DFT results

Calculations on tetragonal (P42/nmc) Hf0.5Zr0.5O2 co-doped with 6.25 at.% Ca and 12.5 at.% Ta (cation basis) (stress-free, one quasi-random Hf13Zr13Ta4Ca2O64 cell) with PBEsol (remark: the same calculation in r2SCAN+rVV10 missed its lab check; the tetragonal cell is distorted, and is tetragonal only on average; linear only in small fields) yield a mean static k value at fixed strain of 35.3, a smallest principal static relative permittivity, strain-clamped of 19.3, an intermediate principal static dielectric constant at constant strain of 39.3 and a highest principal static k value at fixed strain of 47.2. Calculations on Sn-doped polar orthorhombic ZrO2 (Pca2₁) with Sn on 6.25% of cation sites ((001) film at 0% biaxial strain, one quasi-random Zr30Sn2O64 cell) with LDA (remark: not checked against measurements) yield a mean static k value at fixed strain of 24.3, an out-of-plane static relative permittivity of the film, strain-clamped of 26.0, a mean optical dielectric constant of 5.48, a static dielectric constant along the long a axis at fixed strain of 20.8, an ε_22^S (static) of 26.2 and a clamped static relative permittivity along the polar axis c of 26.0. With LDA, we obtain for rutile-type TiO2 with 2 In and 1 Mo substituted on the Ti sublattice per 16-formula-unit cell (lowest arrangement found, stress-free, space group P1, the ideal rutile cell's axes a ≤ b, single domain at 0 K and fixed strain) (remark: the same calculation in r2SCAN+rVV10 missed its lab check; the rutile cell can't hold a distortion that may lower it; undoped rutile TiO2 comes out much too soft) an orientationally averaged static dielectric constant of 124, a static dielectric constant along a of 87.3, a static permittivity ε_b of 92.2 and a static ε_r along c of 193. With LDA, we obtain for rutile TiO2 with 1 C for Ti in 16 formula units (stress-free, space group Cm, the ideal rutile cell's axes a ≤ b, single domain at 0 K and fixed strain) (remark: the same calculation in r2SCAN+rVV10 missed its lab check; functionals disagree over twofold along one direction; the cell is polar, so this may be a frozen ferroelectric's response; undoped rutile TiO2 comes out much too soft) an orientationally averaged static dielectric constant of 121, a static dielectric constant along a of 99.7, a static permittivity ε_b of 102 and a static ε_r along c of 161. With LDA, we obtain for rocksalt MgO with 4 Al_Mg and 2 V_Mg per 16 f.u. (lowest arrangement found, stress-free, space group C2/m, pseudocubic axes a ≤ b ≤ c, single domain at 0 K and fixed strain) (remark: the same calculation in r2SCAN+rVV10 missed its lab check; r2SCAN+rVV10 misses the rise in permittivity seen in real (Be,Mg)O films) an orientationally averaged static dielectric constant of 13.9, a static dielectric constant along a of 22.2, a static permittivity ε_b of 9.45 and a static ε_r along c of 9.90. Calculations on Ba-doped polar orthorhombic Hf0.5Zr0.5O2 (Pca2₁) with Ba on 6.25% of cation sites and charge-compensating vacancies on 3.12% of O sites ((111) film at 0% biaxial strain, one quasi-random Hf15Zr15Ba2O62 cell) with r2SCAN (remark: not checked against measurements) yield a mean static k value at fixed strain of 24.4, an out-of-plane static relative permittivity of the film, strain-clamped of 25.0, a mean optical dielectric constant of 4.80, a static dielectric constant along the long a axis at fixed strain of 22.0, an ε_22^S (static) of 24.4 and a clamped static relative permittivity along the polar axis c of 26.7. Calculations on rocksalt MgO with 2 Hf_Mg and 2 V_Mg per 16 f.u. (lowest arrangement found, stress-free, space group C2/m, pseudocubic axes a ≤ b ≤ c, single domain at 0 K and fixed strain) with PBEsol (remark: the same calculation in r2SCAN+rVV10 missed its lab check; r2SCAN+rVV10 misses the rise in permittivity seen in real (Be,Mg)O films) yield an orientationally averaged static dielectric constant of 13.1, a static dielectric constant along a of 10.8, a static permittivity ε_b of 14.2 and a static ε_r along c of 14.2. Calculations on P21/c Hf0.5Zr0.5O2 with 12.5% of the cations replaced by La and 6.25% by Mo (stress-free, one quasi-random Hf13Zr13La4Mo2O64 cell) with r2SCAN (remark: the monoclinic phase is strongly distorted) yield a mean static k value at fixed strain of 29.4, a smallest principal static relative permittivity, strain-clamped of 19.4, an intermediate principal static dielectric constant at constant strain of 32.0 and a highest principal static k value at fixed strain of 36.8.